First-principles data

When the (10-1) surface of ZnAl2Rh2O7 (P-1) is calculated with DFT (r2SCAN), the surface energy is 1.4 J/m2. When Ti on 1-plane MgS on GaP(110) is calculated with DFT-PBEsol, the log10 of the density of mid-gap states is 13.65 per eV and cm² and the work of separation is 1.47 J/m². We ran LDA on Tl dissolved in Cu at 250°C under −1.5 GPa (remark: positive pressure is hydrostatic tension) and found that its solute-vacancy binding energy is 0.492 eV, its exchange barrier is 0.320 eV, its solute's relaxation volume is 11.8 Å³ and its log10 of the solute's D in cm²/s is -19.42. When CsLiWO4 (I-4) is calculated with DFT (r2SCAN), the volume is 21 Å³/atom. We ran DFT-PBE on the (112) surface of Ir2B2O (I4/mmm) and found that its surface energy is 1.0 J/m2. We ran DFT (r2SCAN) on NaAlTi2O6 (P-3) and found that its density is 3.71 g/cm³ and its cohesive energy is 6.18 eV/atom. We ran r2SCAN on SnSe, doped with 10^18.25 cm⁻³ Na, grown at 310 °C with anion share 1 (remark: an upper limit) and found that its log10 of the compensating charge per cm³ is 12. When Ga-doped Ge (10^19.63 cm⁻³) grown at 900 °C is calculated with HSE (25% exact exchange in Si, 33% in Ge) defect energies with mass action, the log10 of the holes per cm³ is 19.63 and the supersaturation is -0.704 eV. We ran r2SCAN+rVV10 on Cs3Tl2Br9 (P-3m1) and found that its net magnetic moment is 0.0 μB/atom. We ran DFT (r2SCAN) on LuScN2 (R-3m) and found that its volume is 12 Å³/atom. When a (10-10)-oriented hexagonal tripotassium antimonide surface is calculated with r2SCAN+rVV10 (remark: may be polar), the surface energy is 0.5 J/m2. We ran DFT (r2SCAN) on Cs2LiLuCl6 (Fm-3m) and found that its hole self-trapping energy is 0.88 eV and its depth of the self-trapped hole's level is 2.75 eV. We ran DFT (r2SCAN) on ThNi2Ge2 (I4/mmm) and found that its volume is 17 Å³/atom. When a (0001)-oriented Ac2Th5Si12 surface (P6/mmm) is calculated with r2SCAN+rVV10, the work function is 3.3 eV. When InSe: monolayer InSe with 2 O added and 1 Se removed, structure b00c99 is calculated with PBEsol, the energy from the start is -1.20 eV. We ran r2SCAN+rVV10 on KGaI2 (Cmcm) and found that its formation energy is -0.9 eV/atom. We ran r2SCAN+rVV10 on ScNbN2Br2 (P2/c) and found that its density is 4.47 g/cm³, its energy above competing phases is 31 meV/atom and its cohesive energy is 5.54 eV/atom. When Ti2Nb2CuZn (P4mm) is calculated with DFT (r2SCAN), the volume is 16 Å³/atom. We ran HSE (32% exact exchange) on Se in Al28Ga16B4N48 at −1% strain and found that its energy over the unstrained binaries is 181 meV per cation. When a (001)-oriented Ag2MgF4 surface (I4/mmm) is calculated with r2SCAN+rVV10, the semilocal ionisation energy is 6.66 eV and the semilocal electron affinity is 4.80 eV. We ran DFT (r2SCAN) on BiMgVO5 (P21/c) and found that its computed band gap is 3.5 eV. We ran a learned potential on ZrGeSi2 (Cmcm) (pair: Ge Si) and found that its cost of the cheapest exchange of two atoms by a learned potential, in cells that it relaxed and DFT didn't is -0.08 eV and its height of the lowest other order in the smallest cells, or in any if it lies clearly below the crystal, by a learned potential, in cells that it relaxed and DFT didn't is -2 meV per atom. We ran r2SCAN+D4 on B2SeS (C2/m) and found that its density is 3.64 g/cm³ and its energy above competing phases is 14 meV/atom. We ran DFT (r2SCAN) on Ba2NH3 (P3m1) and found that its formation energy is -0.6 eV/atom.